{"formula": "bare W(110) vs. a-SiO₂ (4.1 OH/nm²)", "case": "initial uptake of dimethylbis(methylcyclopentadienyl)hafnium after the inhibitor aniline (100 Pa; a layer with a one-molecule gap in each cell wherever it stays), precursor at 10 Pa", "xc": "transition-state theory on optB88-vdW//r2SCAN+rVV10 (no better than guessing on published processes)", "remark": "r2SCAN+rVV10 missed its lab check on sticking probabilities; first steps on ideal surfaces, not a film's selectivity; one patch of a glass that a learned potential made; the slab has a lower form; this approach missed its lab check on selectivity; uptake on W(110) may be too high", "log10 of the W(110)/SiO₂ uptake rate ratio at 150 °C": 0.0, "log10 of the W(110)/SiO₂ uptake rate ratio at 250 °C": -0.2, "log10 of the W(110)/SiO₂ uptake rate ratio at 350 °C": -0.6}